Task: estimate the DFT (PBE) result for the (11-20) facet of MgCdS2 in P3m1 (6.2 Å thick film).
Answer: ionization potential 6.2 eV

Task: estimate the HSE06@PBE result for the (10-10) facet of 2H-AlP (13.4 Å thick film).
Answer: ionization potential 6.2 eV

Q: What does HSE06@PBE give for the (001) facet of KSbSe2 in P2/c (6.3 Å thick film)?
A: The ionization potential is 5.3 eV.

Q: What does DFT (LDA) give for a 2D sheet of tetradymite-type Bi2Se2Te (3 layers thick)?
A: The ionization potential is 5.6 eV.

Q: What does HSEsol give for the (11-20) facet of CdHgSSe in P3m1 (4.3 Å thick film)?
A: The ionization potential is 6.4 eV.

Q: What does revTPSS give for the (11-20) facet of MgHgSeTe in P3m1 (4.4 Å thick film)?
A: The ionization potential is 5.9 eV.

Q: What does optB88-vdW give for a slab model of the (001) surface of SrS (thickness ~9 Å, Pb replacing the outermost Sr atoms)?
A: The ionization potential is 4.4 eV.

Task: estimate the DFT (PBEsol) result for a sheet of Bi4Sb2Te9.
Answer: ionization potential 5.2 eV

Task: estimate the RPBE+D3 result for a 2D sheet of SnSe2.
Answer: ionization potential 6.0 eV

Q: What does PBE+D3(BJ) give for a sheet of HfPt3Se8 in P2/m (1 layer)?
A: The ionization potential is 5.2 eV.

Q: What does HSE06@PBE give for a 2D sheet of Hf3S4Se2 in Cm (2 layers thick)?
A: The ionization potential is 6.3 eV.

Task: estimate the DFT (PBE) result for the (0001) facet of 4H-Ge (6.7-Å-thick slab passivated with hydrogen).
Answer: ionization potential 4.7 eV